When the reaction Mo(CH2CHCH2)Cp(CO)2* + O* → MoCp(CO)2* + CH2CH(CH2)O* on Mo(110) precovered with 9.1 O per nm² (supercell area of 1.75 nm²) is calculated with rev-vdW-DF2 (remark: the barrier may be too high, as the path starts above the reactants' lowest state; the layer rearranges into a higher form than its reference, and a lower one may exist; the barrier may be too low, as DFT didn't follow the whole path; DFT didn't follow the whole path), the Mo–C distance in the transition state, breaking bond is 2.54 angstrom, the C–O distance in the transition state, forming bond is 1.81 angstrom, the ν‡ (magnitude of the imaginary frequency, fixed slab) is 469 cm-1, the transition-state net Bader charge of the adsorbate is -2.48 e and the change in forward activation energy on including zero-point energy is 0.04 eV. When the reaction MoH2Cp2* → MoH2(Cp)* + (Cp)* on Si-terminated tetragonal MoSi2(112) precovered with 4.8 CH3 per nm² (supercell area of 1.65 nm²) is calculated with rev-vdW-DF2 (remark: the surface itself rearranges; the layer rearranges into a higher form than its reference, and a lower one may exist; DFT didn't follow the whole path), the Mo–C distance in the transition state, breaking bond is 3.32 angstrom, the ν‡ (magnitude of the imaginary frequency, fixed slab) is 70 cm-1, the transition-state net Bader charge of the adsorbate is -0.26 e and the change in forward activation energy on including zero-point energy is -0.08 eV.